Simulation summary

| Formula | Space group | System | Method | Result |
|---|---|---|---|---|
| OsO2 | P42/mnm | (100) surface, 4.5 Å film | PBEsol | mean distance to the nearest neighbour 1.918 Å; distance between the film's outermost nuclei 4.142 Å; shortest distance between two atoms 1.913 Å |
| BiSrBaCl(110) surface | P4/mmm, No. 123 | 13.2 Å thick | PBEsol | mean distance to the nearest neighbour 3.219 Å; distance between the film's outermost nuclei 10.40 Å; shortest distance between two atoms 3.092 Å |
| AlGa2N3(11-20) surface | P3m1, No. 156 | 6.3 Å thick | PBEsol | mean distance to the nearest neighbour 1.858 Å; distance between the film's outermost nuclei 4.868 Å; shortest distance between two atoms 1.797 Å |
| hexagonal close-packed Pb(0001) surface | - | 8.8 Å thick | PBE | mean distance to the nearest neighbour 3.539 Å; distance between the film's outermost nuclei 5.839 Å; shortest distance between two atoms 3.539 Å |
| ordered PbS0.5Se0.5(11-20) surface | R-3m, No. 166 | 4.3 Å thick | PBE | mean distance to the nearest neighbour 2.763 Å; distance between the film's outermost nuclei 1.955 Å; shortest distance between two atoms 2.730 Å |
| AgZn3 | P-6m2 | (11-20) surface, 7.2 Å film | PBE | mean distance to the nearest neighbour 2.639 Å; distance between the film's outermost nuclei 5.829 Å; shortest distance between two atoms 2.558 Å |
| MoSTe | R3m | sheet, 2 layers | PBE+D3(BJ) | mean distance to the nearest neighbour 2.516 Å; height between the outermost atoms 9.745 Å; mean spacing of the layers 6.358 Å |
| bcc Fe | Im-3m | (001) surface, 5.7 Å film | PBE | mean distance to the nearest neighbour 2.439 Å; distance between the film's outermost nuclei 4.289 Å; shortest distance between two atoms 2.439 Å |
| alpha-GeSe | Pnma | sheet, 1 layer | rev-vdW-DF2 | mean distance to the nearest neighbour 2.541 Å; height between the outermost atoms 2.603 Å; lattice constant a 3.954 Å; lattice constant b 4.240 Å |
| quartz-type GeO2(0001) surface | - | 9.5 Å thick | PBEsol | mean distance to the nearest neighbour 1.743 Å; distance between the film's outermost nuclei 7.102 Å; shortest distance between two atoms 1.735 Å |
| ZnGeCSe(11-20) surface | R3m, No. 160 | 7.1 Å thick | PBE | mean distance to the nearest neighbour 2.075 Å; distance between the film's outermost nuclei 6.459 Å; shortest distance between two atoms 1.894 Å |
| rock-salt PbTe(001) surface | - | 9.8 Å thick | PBE | mean distance to the nearest neighbour 3.182 Å; distance between the film's outermost nuclei 6.484 Å; shortest distance between two atoms 3.123 Å |
| tetragonal HfO2(100) surface | - | 12.6 Å thick | PBE | mean distance to the nearest neighbour 2.067 Å; distance between the film's outermost nuclei 11.19 Å; shortest distance between two atoms 2.030 Å |
| NiAs-type BiNi(10-10) surface | P6_3/mmc, No. 194 | 7.2 Å thick | PBE | mean distance to the nearest neighbour 2.607 Å; distance between the film's outermost nuclei 5.902 Å; shortest distance between two atoms 2.514 Å |
| Si3C | R3m | (11-20) surface, 4.9 Å film | PBEsol | mean distance to the nearest neighbour 1.979 Å; distance between the film's outermost nuclei 4.490 Å; shortest distance between two atoms 1.808 Å |
| InGaAlSb3 | Imm2 | (100) surface, 6.6 Å film | PBEsol | mean distance to the nearest neighbour 2.696 Å; distance between the film's outermost nuclei 5.113 Å; shortest distance between two atoms 2.652 Å |